Computed values

Q: What does RPBE//r2SCAN+rVV10 give for the reaction NH2* → NH* + H* (decomposition of an adsorbed fragment; the group's H moves to a surface Ge atom that is three or more bonds from its site, and its N atom bonds to a surface Ge atom that is bonded to its site) at the two atoms of one dimer (Ge-NH2 and Ge-H) on otherwise clean Ge(001)-2×1 (2.56 nm² cell) (remark: r2SCAN+rVV10 missed its lab check on barriers)?
A: The reaction barrier is 1.97 eV and the reverse reaction barrier measured from an intermediate is 1.23 eV.

Q: What does RPBE//r2SCAN+rVV10 give for the reaction O-Si(SiCl3)Cl2* + H2O2 → O-Si(SiCl3)Cl(OOH)* + HCl (co-reactant's ligand exchange; following O-H* + Si2Cl6 → O-Si(SiCl3)Cl2* + HCl; the grafted Si is bonded to one O of the surface; SiCl3 = trichlorosilyl) on α-cristobalite SiO₂(101) with a single-silanol density of 4.9 nm⁻² (1.63 nm² cell) (remark: r2SCAN+rVV10 missed its lab check on barriers)?
A: The E_a (from the adsorbed state) is 0.83 eV, the saddle-point energy relative to the reactant asymptote is 0.86 eV, the reverse energy barrier from the product state before desorption is 0.85 eV and the overall E_a (max. rise from any state to a later state, incl. desorption) is 0.86 eV.

Task: estimate the r2SCAN+rVV10 result for the etch step (*O)(*Si)(*SiF)SiF + F(g) → (*O)(*SiF)SiF2 + *Si• (F• breaking the Si-Si back bond; O inserted in one of its back bonds) on Si(100)-(2×1), with one F on each dimer atom (1.18 nm² cell) (remark: this method missed its lab check on barriers; no saddle was found; semilocal DFT tends to lower or remove radicals' barriers).
Answer: ΔE‡ relative to the initial state 0.00 eV

Task: estimate the HSE06-D3(BJ)//r2SCAN+rVV10 result for the etch step (*N)2(*NH)Si(NH2) + HF(g) + HF(g) → (*N)(*NH)SiF(NH2) + *NH + HF(g) (HF breaking the Si-N back bond (to *N), with a second HF as the proton's relay) on Si₃N₄(0001) (β phase) covered by NH₂ at 6.0 per nm² and NH at 6.0 per nm² (1.50 nm² cell) (remark: r2SCAN+rVV10 missed its lab check on barriers; a higher saddle may lie on the way; the saddle covers only a later part of the step).
Answer: intrinsic activation energy (relative to the adsorbed reactant) 1.95 eV and saddle-point energy relative to the separated reactants 0.51 eV